First-principles data

Calculations on Mg2CaP2 (P-3m1) with DFT-LDA (remark: doubtful: it includes the strain energy of another functional's geometry) yield a formation energy of -1.01 eV per atom.
Calculations on Al2InAs2P (P3m1) with RPA@r²SCAN yield a formation energy of -0.54 eV per atom.
With HSE06 hybrid DFT, we obtain for Zr4AsN2S (P-6m2) (remark: doubtful: it includes the strain energy of another functional's geometry) a formation energy of -1.63 eV per atom.
With DFT (PBEsol), we obtain for Zr2SiGe (Pmn2_1) a formation energy of -0.96 eV per atom.
With r2SCAN meta-GGA, we obtain for Zn3Mg3S4Se2 (P3m1) a formation energy of -1.27 eV per atom.
With DFT (PBEsol), we obtain for Sn7Se4Te3 (R3m) a formation energy of -0.38 eV per atom.
With MS1, we obtain for CuAgSr2As2 (P-6m2) a formation energy of -0.82 eV per atom.
With r2SCAN meta-GGA, we obtain for InLuOSe2 (P4/nmm) a formation energy of -1.95 eV per atom.
With WC, we obtain for Al2GaN2P (Cm) (remark: doubtful: it includes the strain energy of another functional's geometry) a formation energy of -0.78 eV per atom.
Calculations on Rh2BaAsP (I4mm) with HSE06 hybrid DFT yield a formation energy of -1.08 eV per atom.
With DFT (PBEsol), we obtain for MnTe5 (P2/m) a formation energy of 0.01 eV per atom.
Calculations on AlPt6Ta (P4/mmm) with MACE-MPA-0 (machine-learned potential) yield a formation energy of -0.73 eV per atom.
With PET-OMat-S (machine-learned potential), we obtain for Y2HfNbSi2 (P-4m2) a formation energy of -0.65 eV per atom.
Calculations on Au5Co (Cmmm) with r²SCAN+rVV10 (remark: not the ground state) yield a formation energy of 0.07 eV per atom.
With DFT (PBEsol), we obtain for TlGaF4 (P4/mmm) a formation energy of -2.32 eV per atom.
With DFT (PBEsol), we obtain for Al6InSb7 (R3m) a formation energy of -0.11 eV per atom.
Calculations on NaIrTe2 (P-3m1) with rSCAN (remark: doubtful: it includes the strain energy of another functional's geometry) yield a formation energy of -0.60 eV per atom.
With SevenNet-0+D3(BJ) (machine-learned potential), we obtain for Hf2GeS4Se2 (Cm) a formation energy of -1.17 eV per atom.
Calculations on AuCu5 (C2/m) with r2SCAN meta-GGA yield a formation energy of -0.01 eV per atom.
Calculations on Ga4Si (I4/m) with DFT (PBEsol) yield a formation energy of 0.13 eV per atom.
Calculations on MnV3Hf2 (R-3m) with HSE06 hybrid DFT yield a formation energy of 0.17 eV per atom.
With r2SCAN meta-GGA, we obtain for HgLiRbF6 (P312) a formation energy of -1.91 eV per atom.
Calculations on Sn2AgNi2 (P3m1) with r2SCAN meta-GGA yield a formation energy of -0.10 eV per atom.
Calculations on HfRb2Cl4Br2 (I4/m) with DFT-LDA yield a formation energy of -2.11 eV per atom.